Relaxed structures from a DFT study of these cases:
- N on Si's site with added H near the interface of nitrided SiO2 on Si(001)
- N on Si's site near the interface of nitrided SiO2 on Si(001)

They can include metastable forms and reference structures, such as a clean host or a free molecule. Learned potentials proposed many of the starting structures, and made any amorphous part.

A periodic cell (H6N10O79Si168, charge -2), relaxed in r2SCAN:
263
Lattice="12.1738 0 0 0 12.1738 0 0.1774 0.0424 29.7856" pbc="T T T"
O 0.75 5.778 0.116
O 4.858 9.867 0.15
O 7.209 2.62 0.261
Si 10.703 11.725 0.339
Si 1.619 0.302 0.362
Si 4.027 5.398 0.546
Si 8.761 3.056 0.563
O 1.283 3.4 0.601
Si 10.76 7.888 0.584
Si 6.36 10.367 0.613
Si 5.782 1.938 0.65
Si 8.486 7.025 0.738
Si 3.416 9.302 0.727
Si 0.061 6.35 1.55
Si 9.785 1.269 1.735
Si 1.405 2.222 1.74
Si 10.939 9.88 1.804
Si 4.855 3.684 1.898
Si 8.607 4.984 1.875
Si 3.75 7.309 1.869
Si 7.343 8.665 1.925
Si 6.107 0.059 1.982
Si 2.418 10.959 1.971
Si 11.637 1.876 3.092
Si 10.545 5.487 3.09
Si 1.823 6.781 3.111
Si 8.018 0.646 3.215
Si 3.067 3.005 3.238
Si 6.737 4.354 3.196
Si 5.543 7.947 3.248
Si 0.583 10.334 3.242
Si 9.166 9.309 3.256
Si 4.243 11.674 3.294
Si 12.192 0.064 4.523
Si 7.373 2.506 4.534
Si 11.03 3.687 4.52
Si 2.424 4.917 4.477
Si 9.837 7.354 4.462
Si 6.138 6.139 4.61
Si 1.238 8.534 4.58
Si 4.888 9.793 4.574
Si 3.693 1.286 4.68
Si 8.566 11.062 4.667
Si 1.825 0.663 5.942
Si 9.187 3.132 5.908
Si 0.645 4.322 5.903
Si 4.258 5.53 5.885
Si 8.003 6.766 5.897
Si 11.584 7.963 5.924
Si 3.071 9.174 5.931
Si 5.564 1.904 5.951
Si 6.71 10.415 5.953
Si 10.408 11.676 5.974
Si 6.123 0.066 7.307
Si 9.782 1.332 7.317
Si 1.247 2.514 7.28
Si 4.912 3.737 7.271
Si 8.568 4.949 7.283
Si 12.201 6.144 7.279
Si 3.678 7.346 7.28
Si 7.345 8.571 7.277
Si 10.991 9.805 7.283
Si 2.457 11.007 7.284
Si 3.084 3.124 8.618
Si 5.51 7.961 8.639
Si 9.164 9.197 8.648
Si 0.637 10.419 8.644
Si 4.284 11.622 8.648
Si 7.946 0.689 8.658
Si 11.611 1.955 8.676
Si 6.716 4.371 8.652
Si 10.385 5.569 8.652
Si 1.851 6.76 8.652
Si 12.211 0.09 9.988
Si 3.678 1.303 9.972
Si 7.34 2.532 10
Si 2.498 4.939 10.008
Si 9.756 7.376 10.036
Si 1.219 8.596 10.007
Si 4.87 9.773 10.01
Si 8.536 11.016 10.013
Si 11.043 3.801 10.05
Si 6.095 6.18 10.075
Si 1.859 0.732 11.342
Si 5.488 1.922 11.335
Si 9.196 3.151 11.329
Si 10.386 11.634 11.331
Si 0.706 4.427 11.436
Si 7.944 6.756 11.427
Si 11.582 7.998 11.393
Si 3.027 9.2 11.383
Si 6.693 10.373 11.366
Si 4.239 5.625 11.452
Si 6.043 0.053 12.649
Si 9.829 1.32 12.637
Si 1.313 2.557 12.735
Si 4.971 3.77 12.715
Si 10.919 9.821 12.731
Si 2.398 11.059 12.686
Si 8.691 4.94 12.753
Si 0.292 6.335 12.815
Si 7.216 8.542 12.787
Si 3.34 7.381 12.856
N 1.71 7.098 13.648
Si 7.938 0.697 13.855
Si 11.65 1.885 14.053
Si 3.153 3.222 14.089
Si 6.837 4.28 14.092
Si 10.581 5.518 14.131
Si 9.099 9.194 14.119
Si 0.562 10.505 14.06
Si 4.218 11.612 14.054
Si 5.367 7.926 14.201
H 1.054 9.382 14.914
Si 8.475 11.153 15.303
Si 3.734 1.322 15.386
Si 7.411 2.388 15.376
Si 1.609 7.091 15.447
Si 9.814 7.324 15.4
Si 12.176 0.089 15.504
Si 11.094 3.62 15.534
Si 6.193 6.025 15.492
Si 4.851 9.871 15.552
Si 2.515 4.863 15.691
Si 5.739 1.298 16.631
Si 1.876 0.861 16.737
Si 9.388 2.436 16.666
Si 7.949 6.966 16.728
H 11.774 9.174 16.681
Si 6.558 11.215 16.702
Si 10.101 12.176 16.663
Si 11.678 7.698 16.751
Si 3.214 8.579 16.752
Si 0.888 3.748 16.882
Si 4.34 5.689 16.883
O 7.244 8.47 17.03
O 4.079 7.273 17.26
O 1.33 2.257 17.442
O 2.435 11.998 17.893
H 5.575 1.844 18.007
O 9.033 3.217 18.12
O 0.648 4.722 18.165
N 9.957 11.266 18.188
O 0.417 10.488 18.316
O 4.379 5.02 18.38
N 2.926 9.281 18.386
N 7.169 10.787 18.36
Si 7.037 9.078 18.53
Si 1.977 10.683 18.727
Si 8.435 6.661 19.032
O 5.575 8.724 19.076
Si 8.486 11.626 19.067
Si 11.271 7.385 19.186
Si 11.214 10.547 19.151
O 8.25 1.063 19.282
O 8.139 8.255 19.424
Si 8.415 2.669 19.512
O 7.188 5.809 19.615
Si 4.052 8.633 19.575
Si 0.871 5.158 19.695
N 9.988 6.165 19.681
Si 3.873 5.496 19.848
O 0.48 6.739 19.805
O 6.939 3.245 19.923
O 3.761 7.1 20.023
N 11.017 8.969 19.977
O 2.391 4.901 20.18
O 1.988 10.99 20.322
O 11.346 11.682 20.331
O 11.92 4.345 20.527
Si 6.596 4.683 20.603
O 8.781 11.118 20.59
N 9.422 3.268 20.81
Si 10.362 4.792 20.764
O 5.003 4.856 20.822
O 4.008 9.556 20.923
Si 10.114 11.644 21.384
Si 2.905 10.543 21.573
Si 10.762 8.973 21.714
O 7.388 4.932 22
O 9.865 0.858 22.088
O 9.43 8.183 22.18
O 3.482 11.901 22.245
Si 9.341 2.361 22.314
O 10.382 5.341 22.319
O 10.538 10.457 22.368
O 12.04 8.418 22.553
O 2.13 9.714 22.713
O 5.839 0.498 23.036
O 7.873 2.192 23.029
O 10.401 2.98 23.357
Si 7.076 5.628 23.422
Si 4.301 0.29 23.509
O 5.473 5.585 23.485
O 0.392 4.488 23.624
Si 10.954 4.481 23.574
O 7.51 7.18 23.567
Si 0.93 9.094 23.576
Si 8.81 8.149 23.688
Si 6.979 1.197 23.962
O 2.898 5.241 23.959
O 3.835 1.74 24.11
O 8.434 9.62 24.288
O 0.345 10.264 24.517
O 7.762 4.746 24.594
Si 4.366 5.434 24.618
H 9.783 7.537 24.584
O 1.43 7.921 24.57
O 7.88 12.196 24.558
Si 1.576 4.661 24.699
O 4.168 11.373 24.701
O 10.348 4.994 24.977
O 10.284 11.467 25.048
Si 8.74 10.974 25.143
O 6.165 1.935 25.194
Si 4.607 2.437 25.393
O 4.653 4.061 25.429
O 1.879 3.305 25.517
O 4.47 6.776 25.518
Si 8.944 4.6 25.696
Si 11.65 10.91 25.703
O 1.157 5.675 25.862
Si 0.909 7.243 25.947
O 5.355 9.377 25.878
Si 4.364 10.655 26.122
O 11.507 7.415 26.207
O 9.017 3.094 26.272
Si 5.241 7.853 26.461
O 0.352 12.027 26.469
O 2.98 10.022 26.697
O 8.386 10.743 26.699
O 6.715 7.324 26.777
O 11.224 9.858 26.842
N 3.76 2.039 26.86
O 8.674 5.603 26.912
Si 2.279 2.934 27.051
O 1.682 7.826 27.223
O 9.199 8.155 27.176
O 4.86 11.761 27.215
Si 10.792 8.382 27.286
O 10.785 1.451 27.445
Si 8.12 6.997 27.489
Si 9.386 2.228 27.603
Si 12.239 0.824 27.744
O 1.132 2.017 27.68
Si 2.86 8.771 27.735
O 4.281 7.973 27.762
N 8.223 1.014 27.871
H 7.257 1.317 27.856
Si 4.207 0.854 28.026
O 2.336 4.239 28.03
Si 8.451 11.517 28.127
O 9.556 3.283 28.835
O 11.31 8.102 28.771
O 2.941 0.422 28.939
O 9.877 11.309 28.89
O 5.341 1.501 28.982
O 7.3 10.809 29.012
O 7.905 6.862 29.065
H 5.103 5.636 29.162
O 2.555 9.227 29.235
N 0.215 0.108 29.327
Si 2.089 4.704 29.593

A periodic cell (H6N10O79Si168, charge -1, net moment 1 μB), relaxed in r2SCAN:
263
Lattice="12.1738 0 0 0 12.1738 0 0.1774 0.0424 29.7856" pbc="T T T"
O 0.76 5.751 0.148
O 4.871 9.83 0.164
O 7.227 2.567 0.31
Si 10.699 11.712 0.343
Si 1.619 0.276 0.383
Si 8.773 3.036 0.559
O 1.31 3.387 0.646
Si 4.051 5.367 0.57
Si 10.781 7.857 0.606
Si 6.367 10.355 0.615
Si 5.792 1.899 0.684
Si 8.502 6.972 0.735
Si 3.427 9.26 0.731
Si 0.086 6.32 1.579
Si 9.801 1.246 1.743
Si 1.425 2.193 1.764
Si 10.952 9.857 1.811
Si 4.872 3.649 1.922
Si 8.624 4.943 1.899
Si 3.771 7.276 1.891
Si 7.36 8.627 1.902
Si 6.112 0.019 2.016
Si 2.432 10.918 1.976
Si 11.654 1.82 3.114
Si 10.57 5.419 3.107
Si 1.853 6.736 3.14
Si 8.039 0.597 3.23
Si 6.758 4.3 3.22
Si 3.094 2.952 3.266
Si 5.577 7.901 3.256
Si 9.177 9.263 3.253
Si 0.607 10.278 3.252
Si 4.255 11.617 3.318
Si 11.065 3.625 4.537
Si 2.443 4.864 4.504
Si 9.869 7.308 4.463
Si 0.048 12.173 4.541
Si 7.395 2.448 4.559
Si 6.174 6.089 4.616
Si 1.267 8.487 4.602
Si 4.923 9.738 4.594
Si 3.717 1.227 4.701
Si 8.59 11.006 4.672
Si 9.222 3.063 5.917
Si 0.669 4.256 5.928
Si 4.295 5.464 5.889
Si 8.045 6.705 5.899
Si 11.617 7.896 5.936
Si 3.107 9.108 5.945
Si 1.854 0.595 5.959
Si 5.59 1.821 5.973
Si 6.752 10.346 5.976
Si 10.441 11.587 5.974
Si 9.821 1.244 7.303
Si 1.271 2.439 7.297
Si 4.942 3.664 7.283
Si 8.635 4.898 7.296
Si 0.049 6.074 7.296
Si 3.724 7.272 7.288
Si 7.418 8.51 7.311
Si 11.021 9.727 7.304
Si 2.492 10.937 7.297
Si 6.145 12.155 7.346
Si 3.115 3.026 8.634
Si 6.772 4.299 8.634
Si 1.893 6.672 8.637
Si 5.558 7.892 8.649
Si 0.679 10.322 8.646
Si 8.002 0.598 8.655
Si 11.634 1.853 8.678
Si 10.42 5.54 8.706
Si 9.242 9.081 8.713
Si 4.308 11.508 8.692
Si 3.702 1.197 9.993
Si 7.399 2.455 9.968
Si 11.055 3.704 10.018
Si 2.535 4.853 10.004
Si 6.187 6.106 10.046
Si 1.299 8.5 9.982
Si 8.588 10.932 10.008
Si 0.071 12.16 9.989
Si 4.865 9.649 10.078
Si 9.966 7.344 10.183
Si 5.559 1.826 11.286
Si 9.219 3.105 11.334
Si 6.731 10.309 11.335
Si 10.419 11.561 11.34
Si 1.891 0.561 11.367
Si 0.729 4.251 11.382
Si 4.344 5.498 11.391
Si 8.027 6.726 11.395
Si 2.996 8.999 11.507
Si 11.981 7.988 11.711
Si 9.855 1.265 12.619
H 1.104 8.455 12.646
Si 6.102 12.162 12.622
Si 1.356 2.412 12.702
Si 5.044 3.652 12.659
Si 8.701 4.916 12.756
Si 7.247 8.499 12.754
Si 10.947 9.808 12.811
Si 2.404 10.905 12.765
Si 0.445 6.036 12.894
Si 3.434 7.098 12.909
N 2.047 6.224 13.745
Si 7.971 0.666 13.849
Si 11.656 1.864 14.032
Si 3.23 3.076 14.002
Si 4.267 11.576 14.008
Si 6.831 4.279 14.095
Si 10.596 5.481 14.125
Si 9.083 9.181 14.103
Si 5.4 7.911 14.184
Si 0.558 10.453 14.219
Si 2.474 5.044 15.048
Si 7.413 2.375 15.346
Si 8.521 11.144 15.315
Si 3.771 1.244 15.361
Si 9.801 7.308 15.362
Si 11.027 3.6 15.488
Si 6.144 6.047 15.494
Si 4.928 9.9 15.518
Si 12.176 0.146 15.559
Si 1.065 8.766 15.737
Si 5.756 1.298 16.611
Si 0.899 4.016 16.56
Si 4.079 5.922 16.605
Si 10.1 0.041 16.705
Si 1.877 1.026 16.722
Si 9.353 2.433 16.67
Si 7.922 6.988 16.69
Si 6.602 11.238 16.679
Si 3.14 8.991 16.786
Si 11.289 8.163 16.93
O 3.673 7.455 16.994
O 7.245 8.505 16.997
O 1.536 2.596 17.138
H 10.591 9.474 17.057
O 0.775 5.02 17.85
O 2.278 0.109 18.04
H 5.577 1.859 17.977
O 8.995 3.233 18.109
O 4.053 5.193 18.082
N 9.949 11.402 18.272
N 3.006 9.588 18.44
O 0.401 10.549 18.414
N 7.169 10.817 18.35
Si 7.026 9.114 18.5
Si 1.944 10.893 18.819
Si 8.391 6.703 18.983
O 5.551 8.745 19.018
Si 8.446 11.685 19.102
Si 11.15 7.502 19.244
Si 11.18 10.621 19.229
O 8.15 1.109 19.307
Si 0.81 5.259 19.448
O 8.114 8.292 19.402
Si 8.347 2.711 19.501
O 7.115 5.854 19.483
Si 3.74 5.621 19.625
Si 4.045 8.776 19.577
N 9.915 6.226 19.668
O 0.385 6.812 19.716
O 6.872 3.305 19.872
O 3.655 7.224 19.862
O 2.291 5.002 20.037
O 11.84 4.336 20.142
N 10.946 9.052 20.071
O 1.969 11.102 20.424
O 11.313 11.725 20.434
Si 6.501 4.763 20.487
Si 10.354 4.801 20.649
O 4.9 4.958 20.554
O 8.725 11.161 20.621
N 9.365 3.312 20.789
O 4.021 9.621 20.971
Si 10.045 11.682 21.443
Si 2.908 10.597 21.636
Si 10.712 9.031 21.802
O 7.286 5.033 21.888
O 9.774 0.905 22.11
O 10.543 5.33 22.195
Si 9.278 2.418 22.302
O 9.414 8.183 22.261
O 3.486 11.946 22.312
O 10.436 10.505 22.454
O 12.015 8.489 22.604
O 2.141 9.734 22.756
O 7.818 2.266 23.038
O 5.849 0.501 23.106
O 10.362 3.017 23.327
Si 7.027 5.65 23.358
Si 11.001 4.485 23.502
O 5.433 5.505 23.464
O 7.397 7.22 23.535
Si 4.308 0.316 23.574
O 0.433 4.405 23.602
Si 0.938 9.116 23.617
Si 8.711 8.165 23.73
Si 6.988 1.238 23.997
O 2.892 5.24 24.02
O 3.856 1.772 24.168
O 8.365 9.652 24.311
O 7.803 4.781 24.489
O 7.94 0.092 24.574
Si 4.369 5.425 24.646
O 1.432 7.911 24.578
O 0.372 10.27 24.587
Si 1.567 4.631 24.72
H 9.613 7.522 24.68
O 4.146 11.395 24.757
O 10.379 5.052 24.88
O 10.288 11.431 25.105
Si 8.728 10.995 25.161
O 6.187 1.959 25.252
Si 4.628 2.457 25.452
O 4.661 4.08 25.504
O 4.53 6.787 25.501
O 1.881 3.293 25.562
Si 8.981 4.645 25.605
O 1.069 5.651 25.848
Si 11.665 10.912 25.763
Si 0.889 7.228 25.944
O 5.356 9.388 25.901
O 9.064 3.152 26.235
O 11.494 7.46 26.208
Si 4.353 10.65 26.159
Si 5.264 7.86 26.471
O 0.354 12.059 26.498
O 2.975 9.998 26.731
O 8.35 10.762 26.713
O 8.713 5.661 26.812
O 6.743 7.366 26.814
N 3.774 2.042 26.911
O 11.272 9.883 26.94
Si 2.292 2.932 27.09
O 1.694 7.77 27.222
O 9.218 8.199 27.265
Si 10.818 8.399 27.332
O 4.855 11.744 27.26
O 10.801 1.499 27.477
Si 8.156 7.004 27.486
Si 9.395 2.275 27.572
O 1.154 2.023 27.748
Si 2.861 8.725 27.741
Si 12.242 0.847 27.776
N 8.233 1.054 27.832
H 7.267 1.353 27.777
O 4.289 7.942 27.765
Si 4.21 0.841 28.062
O 2.345 4.247 28.059
Si 8.439 11.556 28.125
O 9.526 3.317 28.826
O 11.355 8.052 28.801
O 9.862 11.336 28.896
O 2.944 0.403 28.975
O 5.347 1.473 29.023
O 7.293 10.866 29.033
O 7.962 6.755 29.056
H 5.129 5.606 29.188
O 2.559 9.161 29.252
N 0.213 0.102 29.352
Si 2.108 4.688 29.623

A periodic cell (H6N10O79Si168, charge -1, net moment 1 μB), relaxed in r2SCAN:
263
Lattice="12.1738 0 0 0 12.1738 0 0.1774 0.0424 29.7856" pbc="T T T"
O 0.742 5.78 0.12
O 4.856 9.867 0.161
O 7.206 2.622 0.276
Si 10.699 11.727 0.334
Si 1.614 0.303 0.361
Si 4.021 5.401 0.544
Si 5.776 1.937 0.647
Si 8.759 3.058 0.56
O 1.277 3.411 0.614
Si 10.757 7.896 0.587
Si 6.358 10.371 0.61
Si 8.479 7.024 0.735
Si 3.41 9.302 0.723
Si 0.063 6.356 1.549
Si 9.783 1.271 1.734
Si 1.401 2.226 1.741
Si 10.937 9.887 1.81
Si 4.849 3.685 1.894
Si 8.604 4.985 1.877
Si 3.747 7.311 1.87
Si 7.341 8.668 1.921
Si 6.102 0.061 1.983
Si 2.414 10.96 1.969
Si 11.631 1.876 3.097
Si 10.544 5.481 3.09
Si 1.823 6.785 3.115
Si 8.014 0.647 3.216
Si 3.066 3.005 3.24
Si 6.73 4.354 3.194
Si 5.542 7.949 3.247
Si 0.583 10.336 3.246
Si 9.16 9.316 3.258
Si 4.239 11.675 3.293
Si 12.191 0.064 4.528
Si 7.369 2.508 4.534
Si 11.031 3.687 4.523
Si 2.419 4.919 4.479
Si 9.839 7.359 4.458
Si 6.137 6.14 4.605
Si 1.238 8.538 4.584
Si 4.887 9.796 4.572
Si 3.692 1.286 4.68
Si 8.563 11.066 4.669
Si 1.824 0.665 5.943
Si 5.561 1.903 5.95
Si 9.183 3.13 5.907
Si 0.643 4.324 5.907
Si 4.256 5.532 5.881
Si 8.005 6.764 5.889
Si 11.584 7.965 5.925
Si 3.072 9.176 5.931
Si 6.708 10.417 5.952
Si 10.407 11.675 5.974
Si 6.121 0.067 7.311
Si 9.783 1.332 7.317
Si 1.245 2.514 7.282
Si 4.91 3.739 7.271
Si 8.569 4.952 7.286
Si 12.2 6.147 7.281
Si 3.678 7.346 7.28
Si 7.351 8.573 7.273
Si 10.992 9.807 7.286
Si 2.458 11.009 7.283
Si 3.083 3.123 8.619
Si 5.514 7.959 8.636
Si 0.641 10.42 8.644
Si 7.948 0.687 8.659
Si 11.611 1.954 8.677
Si 6.713 4.372 8.655
Si 10.385 5.569 8.656
Si 1.851 6.762 8.651
Si 9.164 9.2 8.65
Si 4.282 11.624 8.651
Si 12.213 0.089 9.988
Si 3.679 1.304 9.973
Si 7.341 2.53 9.998
Si 11.044 3.8 10.049
Si 2.498 4.94 10.006
Si 9.757 7.379 10.036
Si 1.221 8.596 10.005
Si 4.873 9.771 10.005
Si 8.537 11.017 10.014
Si 6.096 6.182 10.075
Si 1.861 0.73 11.344
Si 5.491 1.921 11.332
Si 9.198 3.149 11.328
Si 10.389 11.634 11.331
Si 0.709 4.424 11.434
Si 7.947 6.758 11.427
Si 11.584 8 11.393
Si 3.028 9.198 11.382
Si 6.693 10.373 11.363
Si 4.236 5.622 11.453
Si 6.045 0.053 12.649
Si 9.831 1.319 12.636
Si 1.316 2.556 12.736
Si 4.974 3.768 12.714
Si 10.92 9.821 12.733
Si 2.402 11.057 12.685
Si 8.694 4.938 12.754
Si 0.294 6.335 12.814
Si 7.218 8.545 12.786
Si 3.34 7.383 12.863
N 1.71 7.098 13.648
Si 7.941 0.695 13.851
Si 11.654 1.883 14.052
Si 3.157 3.222 14.086
Si 6.843 4.278 14.092
Si 10.58 5.517 14.136
Si 9.098 9.194 14.117
Si 0.568 10.501 14.06
Si 4.218 11.614 14.054
Si 5.368 7.926 14.209
H 1.059 9.374 14.91
Si 8.477 11.153 15.3
Si 3.736 1.323 15.387
Si 7.415 2.383 15.373
Si 9.812 7.326 15.398
Si 12.178 0.085 15.503
Si 11.097 3.617 15.534
Si 6.197 6.022 15.49
Si 1.62 7.095 15.452
Si 4.855 9.875 15.553
Si 2.522 4.864 15.691
Si 5.742 1.3 16.631
Si 1.877 0.857 16.738
Si 9.388 2.434 16.668
Si 7.949 6.966 16.731
Si 11.678 7.702 16.747
H 11.772 9.177 16.663
Si 6.563 11.214 16.702
Si 10.103 12.169 16.664
Si 3.227 8.577 16.76
Si 0.894 3.748 16.882
Si 4.347 5.683 16.888
O 7.244 8.469 17.026
O 4.093 7.269 17.253
O 1.33 2.256 17.435
O 2.435 11.99 17.887
H 5.581 1.851 18.005
O 9.036 3.215 18.117
O 0.659 4.727 18.159
N 9.959 11.259 18.184
O 0.418 10.48 18.313
O 4.382 5.015 18.381
N 2.931 9.276 18.386
N 7.171 10.785 18.355
Si 7.038 9.075 18.53
Si 1.978 10.677 18.728
Si 8.437 6.657 19.036
O 5.577 8.722 19.075
Si 8.488 11.624 19.066
Si 11.277 7.383 19.192
Si 11.216 10.543 19.152
O 8.252 1.062 19.271
O 8.144 8.253 19.418
Si 8.416 2.666 19.512
O 7.191 5.803 19.612
Si 4.056 8.631 19.581
Si 0.876 5.155 19.695
N 9.993 6.164 19.675
O 0.486 6.737 19.803
O 6.941 3.241 19.92
Si 3.876 5.492 19.852
O 3.763 7.096 20.02
N 11.017 8.965 19.975
O 2.395 4.896 20.18
O 1.989 10.985 20.321
O 11.346 11.68 20.327
O 11.921 4.338 20.516
Si 6.6 4.679 20.605
O 8.782 11.115 20.586
N 9.423 3.266 20.807
Si 10.365 4.787 20.761
O 5.007 4.854 20.823
O 4.01 9.556 20.925
Si 10.114 11.644 21.383
Si 2.906 10.542 21.577
Si 10.761 8.971 21.717
O 7.391 4.932 22
O 9.861 0.857 22.084
O 9.43 8.18 22.181
O 3.479 11.902 22.245
Si 9.339 2.36 22.315
O 10.388 5.339 22.312
O 10.537 10.456 22.366
O 12.042 8.418 22.551
O 2.132 9.71 22.714
O 5.836 0.498 23.038
O 7.87 2.194 23.027
O 10.399 2.98 23.355
Si 7.074 5.628 23.422
Si 4.298 0.292 23.51
O 5.472 5.58 23.484
O 0.394 4.483 23.619
Si 10.957 4.479 23.57
O 7.505 7.181 23.564
Si 0.929 9.094 23.578
Si 8.806 8.149 23.688
Si 6.976 1.198 23.961
O 2.897 5.241 23.963
O 3.833 1.742 24.112
O 8.434 9.622 24.286
O 0.344 10.267 24.515
O 7.761 4.749 24.595
Si 4.365 5.433 24.619
H 9.776 7.536 24.588
O 1.423 7.922 24.576
O 7.881 12.199 24.558
Si 1.574 4.659 24.698
O 4.161 11.376 24.703
O 10.35 4.997 24.971
Si 8.739 10.975 25.14
O 10.283 11.468 25.051
O 6.164 1.935 25.197
Si 4.606 2.438 25.393
O 4.651 4.061 25.435
O 1.874 3.303 25.519
O 4.472 6.775 25.519
Si 8.947 4.605 25.692
Si 11.651 10.912 25.702
O 1.147 5.671 25.86
O 5.351 9.379 25.878
Si 0.904 7.238 25.95
Si 4.358 10.653 26.121
O 11.502 7.412 26.219
O 9.019 3.099 26.272
Si 5.241 7.854 26.46
O 0.352 12.029 26.47
O 2.974 10.019 26.697
O 8.382 10.746 26.698
O 6.716 7.329 26.78
O 11.228 9.861 26.846
N 3.758 2.04 26.862
O 8.683 5.61 26.909
Si 2.277 2.933 27.05
O 1.681 7.815 27.228
O 9.198 8.164 27.194
O 4.852 11.756 27.22
Si 10.793 8.388 27.291
O 10.783 1.453 27.455
Si 8.121 6.999 27.487
Si 9.385 2.232 27.6
Si 12.238 0.826 27.743
O 1.134 2.017 27.691
Si 2.858 8.766 27.731
H 7.256 1.319 27.831
O 4.282 7.973 27.764
N 8.222 1.019 27.872
Si 4.204 0.854 28.025
O 2.331 4.238 28.034
Si 8.446 11.521 28.122
O 9.553 3.288 28.836
O 11.311 8.113 28.78
O 2.941 0.426 28.949
O 9.869 11.309 28.894
O 5.34 1.499 28.983
O 7.296 10.815 29.012
O 7.904 6.853 29.065
H 5.101 5.642 29.164
O 2.552 9.224 29.234
N 0.212 0.109 29.33
Si 2.083 4.707 29.591
